Simulation summary

We ran PBEsol on the band of the symmetric Mo-Cl stretch of Cl bonded to Mo (one mode per cell) at the reacting site before the step O-MoCl4* + AlEt3 → O-MoEtCl3* + AlEt2Cl (earlier: MoCl5 binds at O-H and loses Cl as HCl) on (101) surface of α-cristobalite SiO₂ with 4.9 Q³ silanols/nm² (1.6 nm² supercell) (remark: such values missed their lab check in r2SCAN+rVV10) and found that its harmonic frequency ω is 404 cm-1.